Computed values

orthorhombic PbGa2O4 in Ama2, #40
functional: r2SCAN+rVV10 with the gap of HSE06, with independent particles
film's extinction coefficient k at 248 nm: 0.26
film's refractive index n at 248 nm: 2.64